First-principles data

1. PdAu2Sn2 (C2/c): HSE06 theoretical band gap E_g 0.00 eV